Formula & Case & Method & Remark & Result \\
\hline
monoclinic HfO$_2$ & titanium–hydrogen defect pair (Ti$_{\mathrm{Hf}}$–H$_{\mathrm{i}}$), charge 0, spin 1/2, about C1 symmetry, nucleus: Hf with 7 O at 2.04 to 2.24 Å, 3.51 Å from the atom with the most spin & HSE & - & N↑ − N↓ in the atom's Voronoi cell 0.001 electrons; N$_d$↑ − N$_d$↓ in the atom's PAW sphere 0.001 electrons \\
Si adatom on TiSi$_2$(001) (C49 structure, Si/Ti termination) & surface reconstruction not considered & GGA-PBEsol & not checked against measurements; this ideal face wouldn't be stable in equilibrium & effective formation energy with chemical potentials set by the stoichiometric bulk crystal at 300 °C -0.41 eV \\
missing O atom near the interface of amorphous HfO$_2$ with amorphous In$_2$O$_3$ & a-In$_2$O$_3$ side of interface 1, d = 6.5 Å & HISS & one site in one model; one charge is only metastable; the glass itself may hold the carrier; a lower structure may be missing; the same calculation in HSE06 missed its lab check & ε(+2/+1) − E$_{VBM}$, a-In$_2$O$_3$ 3.31 eV; ε(+2/0) − E$_{VBM}$, a-In$_2$O$_3$ 3.21 eV \\
a 3-atom Mo cluster on Mo(110) & lowest form found, unreacted with the surface & RPBE & the same calculation in r2SCAN+rVV10 missed its lab check & E$_b$ = [n E$_{adatom}$/slab − E$_{cluster}$/slab − (n − 1) E$_{slab}$]/n 0.24 eV; dissociation energy for loss of one atom as an isolated adatom 0.37 eV; energy per atom relative to the bulk metal 0.70 eV; cohesive energy per atom of the adsorbed cluster, including its bonding to the surface, vs. free atoms (positive = bound) 4.95 eV \\
reaction AlH(Cp)* → AlH* + (Cp)* on Al-terminated γ-TiAl(110) & - & optB88-vdW//rev-vdW-DF2 & the same calculation in rev-vdW-DF2 missed its lab check & reaction barrier measured from the adsorbed reactant 0.48 eV \\
a-Si$_2$N$_2$O & one H2 molecule, at rest in the lowest-energy site of one cell, centered 2.7 Å from the nearest atom of the pristine glass, shortest contact H–N 2.36 Å & r²SCAN+rVV10 & a learned potential made the glass & total Bader charge of the molecule -0.02 e; separation of the bonded atoms in the molecule 0.747 Å; largest single-atom displacement of the glass network 0.05 Å; strain energy stored in the glass 0.01 eV \\
breaking of the Ga-P bond in a cluster model of GaP, Ga(OH)$_2$(H$_2$O)-PH$_2$, on reaction with HBr in the aqueous phase & pathway with the new ligand coordinating to the metal first, 3 additional explicit waters, preformed etchant complex at 1 mol/L & ωB97M-V/C-PCM//B3LYP-D4 & this method missed its lab check; in ωB97M-V/SMD it lies below a neighboring minimum, so is no barrier from that side; includes the metal's uptake of water; the metal may hold too few waters & TS3 free energy vs. free reactants (Ga-P bond rupture, 25 °C) -42.6 kJ mol⁻¹ \\
complex of a Zn vacancy and added H near the a-HfO$_2$/a-InGaZn$_4$O$_7$ heterointerface & a-InGaZn$_4$O$_7$ side of interface 1, d = 2.2 Å & HSE & one site in one model; shallow levels aren't counted; the passivant doesn't stay bonded at the defect; the defect moves or rebonds away from this site; includes a wider rearrangement of the stack; its depth differs with its charge & stable defect charge at E$_F$ − E$_V$ = 0, with E$_V$ that of a-InGaZn$_4$O$_7$ 3 e; stable charge state at the CBM of amorphous InGaZn$_4$O$_7$ -1 e \\